First-principles data

Formula & Space group & Functional & ρ_calc [g/cm3] & Mean nearest-neighbour distance [angstrom] & Cell parameter a [angstrom] & avg. NN distance at the Li site (8 neighbors) [angstrom] \\
\hline
trigonal lithium iridium telluride LiIrTe2 & P-3m1 & r2SCAN & 8.590 & 2.756 & 4.107 & 2.947 \\